With DFT (LDA), we obtain for Sc6PtTe2 (10-10) (P-62m) (thickness t = 13.4 Å) an electronic DOS in a window of about ±0.2 eV centered on the Fermi energy of 1.177 states/eV per atom. Calculations on Nb4B2SnGe (P-6m2) with HISS yield an electronic DOS in a window of about ±0.2 eV centered on the Fermi energy of 0.429 states/eV per atom. Calculations on HfTa2Mn3 (1 1 0) (P4/mmm) (thickness t = 8.6 Å) with DFT-PBEsol (remark: doubtful) yield an electronic DOS in a window of about ±0.2 eV centered on the Fermi energy of 0.925 states/eV per atom. Calculations on Pd2Te3 (R-3m) with BEEF-vdW yield an electronic DOS in a window of about ±0.2 eV centered on the Fermi energy of 0.439 states/eV per atom. With DFT-HSE06, we obtain for Au3Cu (10-10) (R-3m) (thickness t = 8.2 Å) an electronic DOS in a window of about ±0.2 eV centered on the Fermi energy of 0.256 states/eV per atom. Calculations on Y5PtSe4 (1 0 0) (I4/mmm) (thickness t = 6.0 Å) with r²SCAN+D3(BJ) (remark: doubtful) yield an electronic DOS in a window of about ±0.2 eV centered on the Fermi energy of 0.648 states/eV per atom. Calculations on the (11-20) surface of RuNiCu2 (R3m) (7.7 Å film) with HSE03 (remark: doubtful: the cells may be in different spin or electronic states, so their differences needn't come from the stated change) yield an electronic DOS in a window of about ±0.2 eV centered on the Fermi energy of 0.598 states/eV per atom. Calculations on Ti4Co3 (0001) (P6_3/m) (thickness t = 8.4 Å) with DFT-PBEsol yield an electronic DOS in a window of about ±0.2 eV centered on the Fermi energy of 1.091 states/eV per atom. Calculations on TiCoGeSi (Pmn2_1) with DFT-PBEsol yield an electronic DOS in a window of about ±0.2 eV centered on the Fermi energy of 0.546 states/eV per atom. Calculations on a (110) film of BaSr2Zn (about 8 Å thick (on the ordered crystal's own axes), with Ca for the outermost Ba) with DFT-PBEsol (remark: doubtful) yield an electronic DOS in a window of about ±0.2 eV centered on the Fermi energy of 1.153 states/eV per atom. Calculations on Zr3N2 (R-3c) with DFT (LDA) yield an electronic DOS in a window of about ±0.2 eV centered on the Fermi energy of 0.446 states/eV per atom. With DFT-r2SCAN, we obtain for MgIn8 (I4/mmm) (remark: doubtful) an electronic DOS in a window of about ±0.2 eV centered on the Fermi energy of 0.385 states/eV per atom.